Computed values

We ran DFT-LDA on GaInO3 (0001) (R-3, no. 148) (slab thickness = 9.4 Å) and found that its electron affinity χ is 4.83 eV.